crystal; symmetry; system; theory; result
hexagonal RbK₃V₂O₆; No. 193; -; r2SCAN; highest spin moment of any atom 1.120 Bohr magnetons
orthorhombic Nb₃Mo₃AgAl; No. 25; -; LDA; DOS within ~0.2 eV of E_F 1.086 states/eV per atom
tetragonal HfNbCN; No. 123; -; rev-vdW-DF2; "DOS within ~0.2 eV of E_F 0.367 states/eV per atom; mean Fermi speed 7.680 10⁵ m/s"
tetragonal Mg₂SnSiN₄; No. 82; (001) in-plane biaxial strain of +2%; HSE06@PBE; calculated direct gap E_g,dir 3.607 eV